Compound  Symmetry  System  Functional  Remark  Result
sapphire (Al$_2$O$_3$)  -  complex of F substituting for O and F substituting for O, most stable geometry for each charge state  HSE06  not checked against measurements  minimum principal component of the elastic dipole tensor, charge state -2, Fermi level at the valence band maximum (positive for expansion) 7.1 eV; intermediate principal component of the defect elastic dipole in charge state -2, Fermi energy at the valence-band maximum, positive for a defect that expands the host 26.1 eV; largest elastic dipole eigenvalue at charge -2, Fermi energy at the valence-band maximum (positive if the lattice expands) 40.6 eV
bixbyite In$_2$O$_3$  -  Se substituting for O, most stable geometry for each charge state  r2SCAN  not checked against measurements  minimum principal component of the elastic dipole tensor, charge state +2, Fermi level at the valence band maximum (positive for expansion) 13.5 eV; intermediate principal component of the defect elastic dipole in charge state +2, Fermi energy at the valence-band maximum, positive for a defect that expands the host 17.9 eV; largest elastic dipole eigenvalue at charge +2, Fermi energy at the valence-band maximum (positive if the lattice expands) 27.2 eV
quartz (SiO$_2$)  P3$_2$21, No. 154  complex of F substituting for O and a missing O atom, most stable geometry for each charge state  HSE06  not checked against measurements  minimum principal component of the elastic dipole tensor, charge state -1, Fermi level at the valence band maximum (positive for expansion) -10.3 eV; intermediate principal component of the defect elastic dipole in charge state -1, Fermi energy at the valence-band maximum, positive for a defect that expands the host -3.8 eV; largest elastic dipole eigenvalue at charge -1, Fermi energy at the valence-band maximum (positive if the lattice expands) 1.9 eV
beta-Ga$_2$O$_3$  -  Mg substituting for Ga, most stable geometry for each charge state  HSE06  not checked against measurements  minimum principal component of the elastic dipole tensor, charge state -1, Fermi level at the valence band maximum (positive for expansion) 3.4 eV; intermediate principal component of the defect elastic dipole in charge state -1, Fermi energy at the valence-band maximum, positive for a defect that expands the host 3.6 eV; largest elastic dipole eigenvalue at charge -1, Fermi energy at the valence-band maximum (positive if the lattice expands) 3.7 eV
MgO  Fm-3m  vacancy of O next to a vacancy of O, in its lowest form at each charge  r2SCAN  not checked against measurements  lowest eigenvalue of the elastic dipole tensor in charge state 0 (positive for lattice expansion) 4.2 eV; median of the three elastic dipole tensor eigenvalues for the defect with charge 0 (positive when the crystal tends to expand) 4.2 eV; largest eigenvalue of the defect force-dipole tensor at charge 0 (positive when the defect expands the lattice) 4.5 eV
InGaZnO4  P2/m  Li on Zn's site next to a vacancy of In, with its cations ordered, in its lowest form at each charge  r2SCAN  the pair may not be bound; the supercell may bias an open shell's anisotropy; not checked against measurements  minimum principal component of the elastic dipole tensor, charge state -3, Fermi level at the valence band maximum (positive for expansion) -6.7 eV; intermediate principal component of the defect elastic dipole in charge state -3, Fermi energy at the valence-band maximum, positive for a defect that expands the host -0.9 eV; largest elastic dipole eigenvalue at charge -3, Fermi energy at the valence-band maximum (positive if the lattice expands) 0.9 eV
monoclinic HfO$_2$  P2$_1$/c, No. 14  complex of C substituting for O and C substituting for O, most stable geometry for each charge state  HSE06  not checked against measurements  minimum principal component of the elastic dipole tensor, charge state +2, Fermi level at the valence band maximum (positive for expansion) 2.3 eV; intermediate principal component of the defect elastic dipole in charge state +2, Fermi energy at the valence-band maximum, positive for a defect that expands the host 3.5 eV; largest elastic dipole eigenvalue at charge +2, Fermi energy at the valence-band maximum (positive if the lattice expands) 10.0 eV
wurtzite AlN  P63mc  Cr on Al's site, in its lowest form at each charge  DD-r²SCAN  not checked against measurements  minimum principal component of the elastic dipole tensor, charge state +1, Fermi level at the valence band maximum (positive for expansion) -2.0 eV; intermediate principal component of the defect elastic dipole in charge state +1, Fermi energy at the valence-band maximum, positive for a defect that expands the host -2.0 eV; largest elastic dipole eigenvalue at charge +1, Fermi energy at the valence-band maximum (positive if the lattice expands) 5.8 eV
Si  -  interstitial Fe atom, most stable geometry for each charge state  DD-r²SCAN  -  minimum principal component of the elastic dipole tensor, charge state +1, Fermi level at the valence band maximum (positive for expansion) 2.6 eV; intermediate principal component of the defect elastic dipole in charge state +1, Fermi energy at the valence-band maximum, positive for a defect that expands the host 2.6 eV; largest elastic dipole eigenvalue at charge +1, Fermi energy at the valence-band maximum (positive if the lattice expands) 3.5 eV
beta-Si$_3$N$_4$  P6$_3$/m, No. 176  complex of Al substituting for Si and an interstitial O atom, most stable geometry for each charge state  r2SCAN  the supercell may bias an open shell's anisotropy; not checked against measurements  minimum principal component of the elastic dipole tensor, charge state +1, Fermi level at the valence band maximum (positive for expansion) 10.1 eV; intermediate principal component of the defect elastic dipole in charge state +1, Fermi energy at the valence-band maximum, positive for a defect that expands the host 10.8 eV; largest elastic dipole eigenvalue at charge +1, Fermi energy at the valence-band maximum (positive if the lattice expands) 13.0 eV
4H-SiC  -  interstitial F atom, most stable geometry for each charge state  r2SCAN  not checked against measurements  minimum principal component of the elastic dipole tensor, charge state +1, Fermi level at the valence band maximum (positive for expansion) 6.9 eV; intermediate principal component of the defect elastic dipole in charge state +1, Fermi energy at the valence-band maximum, positive for a defect that expands the host 7.5 eV; largest elastic dipole eigenvalue at charge +1, Fermi energy at the valence-band maximum (positive if the lattice expands) 29.0 eV
diamond (C)  -  complex of a substitutional As atom and a substitutional O atom, most stable geometry for each charge state  DD-r²SCAN  the pair may not be bound  minimum principal component of the elastic dipole tensor, charge state +2, Fermi level at the valence band maximum (positive for expansion) 24.3 eV; intermediate principal component of the defect elastic dipole in charge state +2, Fermi energy at the valence-band maximum, positive for a defect that expands the host 36.2 eV; largest elastic dipole eigenvalue at charge +2, Fermi energy at the valence-band maximum (positive if the lattice expands) 56.3 eV